Computed values

crystal	case	theory	remark	result
amorphous phosphosilicate with a 1:8 phosphorus-to-silicon atom ratio (represented by Si32P4O74)	reaction P=O + NH3 → P(NH2)-OH of one molecule with one P=O bond, at one 1.46 Å bond picked as typical, with the attacked P bonded to O at 1.46, O at 1.55, O at 1.57 and O at 1.57 Å, and the double bond's O to 1 P, in the product	r²SCAN+rVV10	the glass is a bond-switching model	Bader charge of the attacked P 3.74 e; Bader charge of the double bond's O -1.40 e; Bader charge of the molecule's N -1.59 e; Bader charge of the transferred H 0.63 e
amorphous Si28B6P4O75 (BPSG, 3 B : 2 P : 14 Si)	reaction P-O + NH3 → P-NH2 + H-O of one molecule with one P-O bond, at one 1.58 Å bond picked as typical, with the attacked P bonded to 4 O, and the leaving O to 1 B and 1 P at an angle of 140° to the bond, in the product	r²SCAN+rVV10	the glass is a bond-switching model; other bonds change too	Bader charge of the attacked P 3.76 e; Bader charge of the leaving O -1.49 e; Bader charge of the molecule's N -1.69 e; Bader charge of the transferred H 0.69 e